DFT results

crystal	symmetry	case	functional	result
YNaO2	R-3m	on the lattice of YCuO2	r2SCAN+D3(BJ)-ATM	lowest optical phonon at the zone centre (negative if imaginary) -197.2 cm⁻¹; mean electronic relative permittivity 3.515; long-wavelength refractive index (mean over directions) 1.875; birefringence (extraordinary less ordinary index) -0.275
CoSi	Pnma, No. 62	+0.5% uniaxial strain along [010]	r²SCAN	lowest optical phonon at the zone centre (negative if imaginary) 153.9 cm⁻¹
Al₂BAs₃	P3m1, No. 156	+1% uniaxial strain along [0001]	PBEsol	lowest optical phonon at the zone centre (negative if imaginary) 63.16 cm⁻¹; mean lattice thermal conductivity at 300 K 30.26 W/(m K); lattice thermal conductivity across the c axis at 300 K 32.42 W/(m K); lattice thermal conductivity along the c axis at 300 K 25.94 W/(m K); mean lattice thermal conductivity at 300 K with a single isotope of each element 30.43 W/(m K)
MgTiTeO₆	P312, No. 149	-	PBEsol	lowest optical phonon at the zone centre (negative if imaginary) 83.16 cm⁻¹; mean electronic relative permittivity 4.633; long-wavelength refractive index (mean over directions) 2.152; birefringence (extraordinary less ordinary index) -0.417